Within HSE06 on r²SCAN geometries, an O atom (bonded to 3 In; 3.22 Å from the defect) at interstitial H (charge -1; as H on metal; nearest metals In at 1.8 Å, Zn at 2.0 Å, In at 2.2 Å, In at 2.7 Å and Zn at 2.8 Å) in amorphous-phase InGaZnO$_{4}$ (remark: such values missed their lab check; a learned potential made the glass; usually not the lowest form at this charge) is found to have a quadrupole coupling C_Q of ¹⁷O of 5.85 MHz.